DFT results

* CuI* → Cu* + I* step on aluminum-terminated θ-CuAl₂(001) carrying an extra 15.7 adsorbed Al per nm², surface cell area 1.46 nm²: harmonic transition-state theory on r2SCAN+rVV10//rev-vdW-DF2 (remark: the same calculation in rev-vdW-DF2 missed its lab check on clean surfaces' barriers; the surface itself rearranges) log10 of the reactive sticking probability at 300 °C 0.0